Computed values

Calculations on polar orthorhombic Hf0.5Zr0.5O2 (space group 29) with a cation-site Ce fraction of 6.25% (cell and ions relaxed to zero stress, single Hf15Zr15Ce2O64 SQS cell, single-domain state, 1 along the long axis, 3 along P measured from the fluorite phase) with r2SCAN (remark: not checked against measurements) yield an elastic constant C44 of 88 GPa, an elastic constant C55 of 83 GPa and an elastic constant C66 of 121 GPa.

Calculations on the H-transfer step from adsorbed CH2N to the Mo(111) surface, CH2N* → HCN* + H* with optB88-vdW//rev-vdW-DF2 (remark: the same calculation in rev-vdW-DF2 missed its lab check) yield an activation barrier from the adsorbed reactant of 0.58 eV.

Calculations on an O atom (neighbours Ga at 1.83 Å (which has 4 O), In at 2.06 Å (5 O), Zn at 2.19 Å (5 O)) in non-crystalline In–Ga–Zn oxide with [In]:[Ga]:[Zn] = 1:2:1 (pristine, quenched model 2, 1 eV broadening, energies calibrated against the measured ZnO peak) with r2SCAN with a full core hole (remark: not checked against measurements; a learned potential made the glass) yield a peak cross-section of the O K-edge absorption (1st of 4 peaks) of 0.94 Mb, a peak cross-section of the O K-edge absorption (2nd of 4 peaks) of 0.83 Mb, a peak cross-section of the O K-edge absorption (3rd of 4 peaks) of 0.66 Mb and a peak cross-section of the O K-edge absorption (4th of 4 peaks) of 0.44 Mb.

Calculations on a H interstitial next to a S atom occupying an O lattice site in α-quartz silicon dioxide (charge -1, atom: Si with 1 H at 1.48 Å, 3 O at 1.64 to 1.66 Å and 1 S at 2.40 Å, 1.5 Å from the defect) with PBEsol ΔSCF on r2SCAN geometries (remark: such values missed their lab check; the frozen core may make Si's shifts 10 to 20% too large) yield a core-level Si 2p binding-energy shift (relative to the perfect crystal) of -2.33 eV.